Computed values

Q: What does rev-vdW-DF2 give for Ti in place of one Mo atom 1.1 Å below the Si-terminated tetragonal MoSi2(112) surface?
A: The Ti height above the topmost atoms of the clean surface is -1.02 Å, the off-center displacement of Ti is 0.13 Å, the Ti–Si NN distance is 2.51 Å, the AIM atomic charge q_Ti is 1.08 e and the maximum host-atom displacement is 0.16 Å.

Task: estimate the rev-vdW-DF2 result for Ti-substituted W(100) (one host atom replaced in the top layer).
Answer: Ti height above the topmost atoms of the clean surface 0.11 Å, off-center displacement of Ti 0.16 Å, Ti–W NN distance 2.64 Å, AIM atomic charge q_Ti 0.97 e and maximum host-atom displacement 0.09 Å

Q: What does rev-vdW-DF2 give for a single Ti dopant replacing a host atom 2.5 Å under the Cu(110) surface?
A: The Ti height above the topmost atoms of the clean surface is -2.39 Å, the off-center displacement of Ti is 0.08 Å, the Ti–Cu NN distance is 2.48 Å, the AIM atomic charge q_Ti is 1.23 e and the maximum host-atom displacement is 0.09 Å.

Q: What does rev-vdW-DF2 give for a single Ti_Al defect in the first atomic layer of IrAl(110) (Al/Ir termination)?
A: The Ti height above the topmost atoms of the clean surface is -0.06 Å, the off-center displacement of Ti is 0.06 Å, the Ti–Ir NN distance is 2.64 Å, the Ti–Al NN distance is 2.98 Å, the AIM atomic charge q_Ti is 1.40 e and the maximum host-atom displacement is 0.09 Å.

Task: estimate the rev-vdW-DF2 result for Ru/Si-terminated RuSi(110) (CsCl structure) with one Si atom at a depth of 4.2 Å replaced by Ti.
Answer: Ti height above the topmost atoms of the clean surface -4.18 Å, off-center displacement of Ti 0.03 Å, Ti–Ru NN distance 2.53 Å, Ti–Si NN distance 2.90 Å, AIM atomic charge q_Ti 1.32 e and maximum host-atom displacement 0.08 Å